Computed values

When IrMgTaZn [#216] is calculated with DFT-PBEsol, the bulk modulus B is 178 GPa. When B2Cu2S2SeTe [#5] is calculated with DFT-r2SCAN, the bulk modulus B is 98 GPa. When Ru6TaTi5 [#71] is calculated with DFT-PBEsol, the bulk modulus B is 242 GPa. We ran PET-OMat-S (machine-learned potential) on Nb9Ta2 [#12] and found that its bulk modulus B is 171 GPa. We ran HSE12s on CS4Sc8 [#166] and found that its bulk modulus B is 91 GPa. We ran PET-OMat-S (machine-learned potential) on AlIrRu3Ta3 [#107] and found that its bulk modulus B is 231 GPa. When AuCo4Cu3Ni2Pt6 [#1] is calculated with EAM (force field), the bulk modulus B is 199 GPa. When Sb4TeSe5 [Cm] is calculated with rev-vdW-DF2, the bulk modulus B is 36 GPa.